Simulation summary

TlDySe2 [No. 166] | PBEsol | magnetic moment: 1.23 μB per atom
ScAl6GaAs8 [P3m1] | PBEsol | hole conductivity effective mass (directional harmonic mean): 0.278 m_e
Y3RhPd2Ga3 [P-62m] | PET-OMAD-S (machine-learned potential) (remark: without LO-TO splitting) | highest Γ-point phonon frequency: 187 1/cm
In2BeSiN4 [No. 121] | PBEsol | wavenumber of the lowest-lying optical phonon at the Brillouin zone centre (negative if imaginary): 152.7 1/cm | ⟨ε∞⟩: 6.336 | polarization-averaged long-wavelength refractive index: 2.517
CdPtF6 [P-31c] | r²SCAN+rVV10 | electron effective mass m*: 1.61 m_e
Sn3MgPbSe2Te3 [No. 38], +1% (001) biaxial strain | PBEsol | mean in-plane stress σ∥ (positive = tensile): 1.293 GPa
LuY3La2O9 [No. 156], -0.8% (10-10) biaxial strain | HSE06+BSE | BSE refractive index at 589 nm: 2.149
Rb2Se5 [No. 12], fixed K2Se5 cell | r²SCAN | hole conductivity effective mass (directional harmonic mean): 0.462 m_e
RuLiSe3 [No. 148] | r²SCAN | heat of formation: -0.48 eV/atom
Zn2Ni3Y3N2 [No. 166] | r²SCAN | density of states within about 0.4 eV of the Fermi energy: 0.413 states/eV per atom
W4HfSi3C8 [No. 156], +1.5% (0001) biaxial strain | PBEsol | atomic volume: 12.4 Å³/atom
Ga5InB2P8 [No. 160], ε = +1.6% along [0001], all other strain components zero | PBEsol (remark: doubtful: the gap is so narrow that the bands may be crossed or inverted) | calculated smallest direct gap: 0.023 eV